Simulation summary

- Zn2C in P-3m1: DFT-PBEsol (remark: doubtful: the cell is unstable against strain in DFT) C11 179.1 GPa, C12 42.68 GPa, C13 55.41 GPa, C33 88.78 GPa, C44 -20.69 GPa